Crystal, Space group, Case, Method, Calculated band gap [eV]
CuPN₂, "I-42d, No. 122", -0.8% biaxial strain in the (100) plane, GW (G₀W₀@HSE06), 3.37
Ag7Co3, C2/m, -, HSE06, 0.00